* Zn5S3F4 [P-4m2]: r2SCAN ion-clamped dielectric constant (r²SCAN) 3.90